When GeBi$_2$Te$_4$ (I-4m2) is calculated with PET-OMAD-S (machine-learned potential), the formation enthalpy is -0.1 eV atom⁻¹. Experiment gives GeBi2Te4 (R-3m) a formation enthalpy of -114 kJ/mol.
We ran r2SCAN meta-GGA on a two-dimensional structure of ordered NbTe$_{1.5}$S$_{0.5}$ and found that its formation enthalpy is -0.7 eV atom⁻¹.